Computed values

We ran HSE06 on the (10-10) surface of Ba-Cu-Zn compound Ba2CuZn [P6_3/mmc, hexagonal] (11.5 Å film) (remark: doubtful: it includes the strain energy of another functional's geometry) and found that its surface energy γ is 0.53 J/m2.

When the (10-10) surface of Zr-Ni-Cu-Al compound Zr3NiCu2Al3 [P-62m, hexagonal] (5.6 Å film) is calculated with EAM (force field), the surface energy γ is 1.90 J/m2.

When the (11-20) surface of Cd4S3Te [R3m] (8.5 Å film) is calculated with MACE-MPA-0 (machine-learned potential), the surface energy γ is 0.21 J/m2.

We ran r2SCAN+SOC on the (11-20) surface of Ta3WC3 [R3m] (6.1 Å film) (remark: doubtful: it includes the strain energy of another functional's geometry) and found that its surface energy γ is 3.35 J/m2.

We ran MACE-MPA-0 (machine-learned potential) on the (1 0 0) surface of manganese copper sulfide MnCu4S5 [I-4, tetragonal] (12.1 Å film) and found that its surface energy γ is 0.39 J/m2.

When the (11-20) surface of CuIrS2 [R-3m] (7.1 Å film) is calculated with optB86b-vdW (remark: doubtful: it includes the strain energy of another functional's geometry), the surface energy γ is 1.15 J/m2.

When the (1 0 0) surface of U-Pb compound UPb2 [Cmmm, orthorhombic] (6.7 Å film) is calculated with r2SCAN (remark: doubtful: it includes the strain energy of another functional's geometry), the surface energy γ is 1.01 J/m2.

We ran HISS+SOC on the (010) surface of RbSiH3 [P21/m] (13.4 Å film) (remark: doubtful: it includes the strain energy of another functional's geometry) and found that its surface energy γ is 0.13 J/m2.

When the (11-20) surface of titanium tin nitride Ti2SnN [P6_3/mmc, hexagonal] (6.3 Å film) is calculated with r2SCAN+SOC (remark: doubtful: it includes the strain energy of another functional's geometry), the surface energy γ is 1.59 J/m2.

When ordered Ga0.75Al0.25P0.5Sb0.5(11-20) surface [R3m, rhombohedral] (10.2 Å film) is calculated with HSE06 (remark: doubtful: it includes the strain energy of another functional's geometry), the surface energy γ is 0.52 J/m2.

When the (001) surface of monoclinic NaSbS2 [C2/c] (8.5 Å film) is calculated with PET-OMAD-S+D3(BJ) (machine-learned potential), the surface energy γ is 0.52 J/m2.

We ran HSE06 on the (11-20) surface of KNaPH [P3m1] (14.9 Å film) and found that its surface energy γ is 0.28 J/m2.

When the (0 0 1) surface of Sc-Ru-Sn compound ScRu4Sn6 [I-42m, tetragonal] (4.9 Å film) is calculated with r2SCAN+D3(BJ), the surface energy γ is 1.72 J/m2.

When the (010) surface of TaNbNi2Al4 [Cm] (5.6 Å film) is calculated with HSE06 (remark: doubtful: it includes the strain energy of another functional's geometry), the surface energy γ is 1.96 J/m2.

We ran HSE06 on the (100) surface of BaCuGa3 [I4mm] (4.4 Å film) (remark: doubtful: it includes the strain energy of another functional's geometry) and found that its surface energy γ is 0.81 J/m2.

When the (11-20) surface of vanadium zinc aluminum carbide V4ZnAlC2 [P-6m2, hexagonal] (7.2 Å film) is calculated with r2SCAN+D3(BJ) (remark: doubtful: it includes the strain energy of another functional's geometry), the surface energy γ is 3.30 J/m2.

When Y4CTe2(0 0 1) surface [C2/m, monoclinic] (21.8 Å film) is calculated with r2SCAN, the surface energy γ is 0.53 J/m2.

We ran HSE06 on the (1 1 0) surface of strontium platinum hydride Sr2PtH6 [Cmce, orthorhombic] (5.1 Å film) and found that its surface energy γ is 0.57 J/m2.

We ran HSE06 on the (10-10) surface of Sc2Pt3Sn [P-3m1] (8.0 Å film) (remark: doubtful: it includes the strain energy of another functional's geometry) and found that its surface energy γ is 1.24 J/m2.

We ran r2SCAN on the (010) surface of HfZr2TiO8 [Imm2] (10.1 Å film) (remark: doubtful: a label or description may not fit the structure that was computed) and found that its surface energy γ is 1.17 J/m2.

We ran LDA on the (100) surface of alpha-V2O5 [Pmmn] (3.5 Å film) (remark: doubtful: it includes the strain energy of another functional's geometry) and found that its surface energy γ is 0.54 J/m2.

When the (1 1 0) surface of V-Pd-Cu compound V3PdCu [I4mm, tetragonal] (4.2 Å film) is calculated with optPBE-vdW (remark: doubtful: it includes the strain energy of another functional's geometry), the surface energy γ is 2.06 J/m2.

We ran PBEsol on the (101) surface of Mg2Pt4Pd2B [I4/mmm] (9.3 Å film) and found that its surface energy γ is 1.82 J/m2.

When the (0001) surface of AgCu2Al4 [R-3m] (15.3 Å film) is calculated with LDA (remark: doubtful: it includes the strain energy of another functional's geometry), the surface energy γ is 0.88 J/m2.